Simulation summary

Ti2Se (C2/m) was studied in PET-OMat-S (machine-learned potential), where its formation energy equals -0.8 eV/atom. Zr<sub>3</sub>Ir<sub>2</sub>RhIn<sub>3</sub> (No. 189) was studied in LDA (remark: doubtful: it includes the strain energy of another functional's geometry), where its formation energy equals -0.7 eV/atom. Mn<sub>2</sub>Fe<sub>2</sub>NiPd<sub>2</sub> (No. 107) was studied in HSE06 (remark: doubtful: it includes the strain energy of another functional's geometry), where its formation energy equals 0.1 eV/atom. Within PBEsol, BaSn2O3 (C2/c) is found to have a formation energy of -1.9 eV/atom. Within r2SCAN+SOC, Ta<sub>4</sub>GaTe<sub>2</sub>Se<sub>2</sub>S<sub>4</sub> (No. 44) is found to have a formation energy of -0.9 eV/atom. Zr<sub>2</sub>CoNi (No. 11) was studied in SevenNet-0 (machine-learned potential), where its formation energy equals -0.4 eV/atom. Within PET-OMat-S (machine-learned potential), Cu4Si (I4/m) is found to have a formation energy of 0.0 eV/atom. CuGe<sub>2</sub>As<sub>3</sub> (No. 9) was studied in r2SCAN+D3(BJ)-ATM+SOC (remark: doubtful: it includes the strain energy of another functional's geometry), where its formation energy equals -0.1 eV/atom. LaIr<sub>4</sub>B<sub>4</sub> (No. 86) was studied in r2SCAN+SOC (remark: doubtful: it includes the strain energy of another functional's geometry), where its formation energy equals -0.6 eV/atom. Within MACE-MPA-0 (machine-learned potential), PbSnS<sub>2</sub> (No. 12) is found to have a formation energy of -0.5 eV/atom. SrMg<sub>2</sub>CrN<sub>4</sub> (No. 31) was studied in SevenNet-0 (machine-learned potential), where its formation energy equals -0.8 eV/atom. Within LDA, ordered Ga<sub>0.5</sub>Al<sub>0.5</sub>As<sub>0.125</sub>Sb<sub>0.875</sub> (No. 8) (remark: doubtful: it includes the strain energy of another functional's geometry) is found to have a formation energy of -0.1 eV/atom.